crystal & space group & theory & E_f [eV atom⁻¹] & experimental value \\
\hline
MnPtF6 & Fm-3m & r2SCAN+U & -2.10 & - \\
LiMnWCl6 & C2 & r2SCAN+U & -1.49 & - \\
CsAuI2Cl & I4/mmm & r2SCAN & -0.98 & - \\
Mn2FePt & P4/mmm, tetragonal & PBE & -0.19 & - \\
SrAg2 & Fd-3m, cubic & PBE & -0.23 & - \\
TiV4O5 & P-1, triclinic & r2SCAN & -2.25 & - \\
LiSrAs & P-6m2, hexagonal & r2SCAN & -1.18 & - \\
Nb2CP & P63/mmc & PBE & -0.81 & - \\
La5Ge3C & P63/mcm & r2SCAN & -0.73 & - \\
Ca4Zr3Ta2F30 & C2/m, monoclinic & PBE0 & -3.85 & - \\
famatinite Cu3SbS4 & I-42m, tetragonal & HSEsol & -0.34 & formation enthalpy = -200 kJ/mol (298 K, EMF) \\
K2PdH6 & Fm-3m, cubic & r2SCAN & -0.29 & - \\
ordered Rb0.75Li0.25Pb & Cmcm, orthorhombic & PBE & -0.24 & - \\
AgBaHoTe3 & Cmcm, orthorhombic & PBE & -1.26 & - \\
KCaCuF6 & R-3m, rhombohedral & r2SCAN & -2.84 & - \\
Co2Fe3VO8 & C2/m, monoclinic & r2SCAN+U & -1.75 & - \\
BaGeO2Te & Ima2 & r2SCAN+rVV10 & -1.93 & - \\
Sr & Im-3m, cubic & r2SCAN & 0.02 & - \\
NaAlO2 & P41212 & r2SCAN & -2.81 & NaAlO2 (Pna21): formation enthalpy = -1137.3 kJ/mol (298 K) \\
RbFe(SO4)2 & P-3, trigonal & r2SCAN & -1.70 & - \\
V2SiO4 & Fd-3m, cubic & r2SCAN & -2.62 & - \\
NbIrSb & F-43m, cubic & PBE & -0.31 & - \\
FeTaV2O8 & P2/m, monoclinic & r2SCAN+U & -2.50 & - \\
CuScW2O8 & C2/m, monoclinic & r2SCAN & -2.37 & - \\